formula & system & functional & remark & result \\
\hline
hydroxylated (101) face of α-cristobalite SiO$_{2}$ with 4.9 OH nm⁻² present as single silanols & band of the antisymmetric deformation of CH3 bonded to C (4 modes per cell) at the reacting site after the step O-H* + Ru(EtCp)(dmpd) → O-Ru(dmpd)* + EtCpH (dmpd = 2,4-dimethylpentadienyl), simulation cell of 1.6 nm² & r2SCAN+rVV10 & the product may have lower forms & relative contribution of the named vibration to the band 78 % \\
β-Si3N4(0001) with 6.0 NH2 and 6.0 NH per nm² & gain peak (mostly the N-H stretch of hydrogen-bonded NH bonded to two Si) in the infrared difference spectrum (after less before, reacting groups only, field normal to the surface, 20 cm-1 line width) of the step N-H* + HfBr4 → N-HfBr3* + HBr, 1.5 nm² cell & r2SCAN+rVV10 & not checked against measurements; the product may have lower forms & increase in I$_{IR}$ per cell, reported as one line of the same peak amplitude 43 km/mol \\
amorphous InGaZnO4 (cooled at 3 K/ps) & Ga atom (bonded to 4 O; 3.71 Å from the defect) at an O vacancy with one H 2.1 Å away (charge -1; as H on metal; the missing O was bonded to 2 In, 1 Ga and 1 Zn; the metals nearest to the vacant site are In at 1.3 Å, In at 2.1 Å, Ga at 2.3 Å, Zn at 2.7 Å and Ga at 3.4 Å) & LAK on r2SCAN geometries & such values missed their lab check; a learned potential made the glass; metals trap two of the electrons, and in HSE06 such forms are almost never as stable as charge +1 & C_Q (e²qQ/h) of ⁷¹Ga 23.3 MHz \\
Al(N(CH$_{3}$)$_{2}$)2Cl on the Al termination of NiAl(100) & - & r2SCAN+rVV10//rev-vdW-DF2 & the same calculation in rev-vdW-DF2 missed its lab check & chemisorption or physisorption energy (negative if bound) -3.81 eV; formation energy with Al(s), CH$_{4}$(g), NH$_{3}$(g), HCl(g) and H$_{2}$(g) as reference species -1.18 eV \\
cubic In$_{2}$O$_{3}$ & Gd incorporated on the In sublattice, In site with C2 symmetry, neutral charge state, defect concentration 1 × 10²⁰ cm⁻³ & PBEsol (partly with r2SCAN force constants) + T-matrix and Boltzmann transport & the same calculation in r2SCAN missed its lab check & κ$_{L}$ reduction at room temperature 5.5 %; extra thermal resistivity at room temperature 4.5 m K/kW \\
clean (101)-oriented anatase-type TiO$_{2}$ surface & O atom (bonded to C, and to Ti of the surface; accepting an H bond from O) of intact adsorbed hexafluoroacetylacetone (enol), areal coverage of 0.86 per square nanometer & r2SCAN ΔSCF on r2SCAN+rVV10 geometries & its lab check passed, but had no case like this; at best metastable, as a reacted form is lower & O 1s binding energy (referenced to the vacuum level of the adsorbate-free surface, calibrated to one measured line) 536.91 eV; ΔBE(O 1s) vs. the substrate peak 1.33 eV; initial-state contribution to the O 1s core-level shift relative to the substrate peak 0.33 eV; final-state contribution to the O 1s core-level shift relative to the substrate peak 1.00 eV \\
InP(110) + 2.0 O/nm² (adsorbed on the bare surface) & reaction H2O(g) → O(surface) + H2(g), cell area 1.47 nm² & rev-vdW-DF2//r2SCAN+rVV10 & r2SCAN+rVV10 missed its lab check on metals; a rebuilt layer, which a real surface needn't reach & average ΔE of reaction over the coverage range from zero to the present coverage -0.37 eV \\
Si0.5Ge0.5(100)-(2×1), with one H on each dimer atom, then modified (added O: 13.1 per nm²) & recoil ejection of SiO from the surface, kick along the outward normal to the group SiO as a whole with ligands that it shared with its neighbours, which has 3 Si-O and 1 O-Si bonds to the surface and whose Si lies 4.83 Å below the highest atom, 1.22 nm² cell at 0 K & RPBE on r2SCAN geometries & not checked against measurements & frozen-geometry removal energy E$_{rem}$ of neutral SiO 13.22 eV \\
overlayer of CN on Al-terminated Ni$_{2}$Al$_{3}$(10$\bar{1}$1) & A = 1.21 nm² & rev-vdW-DF2 & not checked against measurements; the surface itself rearranges; may be far too high, as forms that rebuild the surface were set aside & E$_{f}$/adsorbate (mean) at 10.8 per nm², gas references CH$_{4}$, NH$_{3}$ and H$_{2}$ 2.58 eV \\
In-Ga-Zn oxide (amorphous, 10:1:1 metal atomic ratio) & Zn atom (neighbours O at 2.01, 2.02, 2.03, 2.08 and 2.44 Å; nearest metal Zn at 2.79 Å), non-defective cell, melt-quench realization 6 & r²SCAN & not checked against measurements; a learned potential made the glass & ΔE$_{B}$(Zn 1s, initial state) with respect to the pristine-film Zn average -0.01 eV \\
non-polar orthorhombic (Pbcn) Hf0.5Zr0.5O2 with C on 3.12% of the anion sites and compensating vacancies on 3.12% of the O sites & stress-free, Hf$_{16}$Zr$_{16}$C$_{2}$O$_{60}$ SQS supercell, one configuration & HSE06 on r2SCAN+rVV10 geometries & not checked against measurements & E$_{HOMO}$ − E$_{HOMO}$(polar Pca2_1 phase), anion-aligned 0.17 eV; CBO with respect to the polar Pca21 phase, aligned at the anions -0.17 eV \\
5-atom Co nanocluster on the clean surface of hexagonal La$_{2}$O$_{3}$, (0001) orientation & most stable structure located, not reacted with the substrate & r2SCAN+rVV10 & this method missed its lab check; the reference is hcp Co, though this method puts fcc lower & formation energy per metal atom (reference: bulk metal) 1.81 eV \\